When (PCl3)(BrCl) [Cm] is calculated with HSE06+D3, the computed minimum direct energy gap is 3.94 eV and the calculated density is 2.34 g/cm^3.
We ran diffusion Monte Carlo on cohesion (with LDA's fixed nodes) on SrBe2P2 [P-3m1] and found that its DMC atomization energy per atom is 3.76 eV/atom.
We ran r2SCAN+rVV10 on TlCu3S2 [C2/m] and found that its magnetic moment is 0.00 μB/atom.
When K2SiTe3 [C2/m] is calculated with r²SCAN, the magnetic moment is 0.00 μB/atom.
We ran r²SCAN on HgTa2O6 [P-31m] and found that its magnetic moment is 0.00 μB/atom.
When CsMnFeS3 [C222_1] is calculated with HSE06, the computed band-gap energy is 1.81 eV.
In experiments on FeCl2 (CdCl2 type, R-3m), the density is 3.16 g/cm³ (artificial material). In experiments on FeCl2 (R-3m), the cohesive energy is 3.47 eV per atom (heats of formation). When iron dichloride [P2_1/c] is calculated with r2SCAN+rVV10, the calculated density is 3.34 g/cm^3 and the atomization energy per atom is 3.67 eV/atom.
When Li3SbSe4 [P-43m] is calculated with HSE06, the volume per atom is 32.5 A^3/atom.
When CN2S2Cl2 [P21/m] is calculated with r2SCAN+D4, the formation enthalpy is 0.07 eV/atom.
When Fe3GeO6 [Cc] is calculated with HSE06, the Eg^HSE06 is 1.10 eV.
We ran r2SCAN+rVV10 on NaMgAs [P4/nmm] and found that its calculated density is 2.99 g/cm^3, its energy above the convex hull of competing phases is -96 meV per atom and its atomization energy per atom is 2.79 eV/atom.
When ScZr2NbAu2 [P4/mmm] is calculated with r²SCAN, the magnetic moment is 0.00 μB/atom.
We ran r²SCAN on Mn2Au2Al [I4/mmm] and found that its volume per atom is 15.8 A^3/atom.
We ran r2SCAN+D4 on RhOBr [Pmmn] and found that its magnetic moment is 0.00 μB/atom.
When YGeTe3 [R-3] is calculated with r2SCAN+rVV10, the formation enthalpy is -0.88 eV/atom.
We ran r²SCAN on yttrium dioxycarbonate [Cmcm] and found that its calculated density is 4.62 g/cm^3 and its atomization energy per atom is 6.82 eV/atom.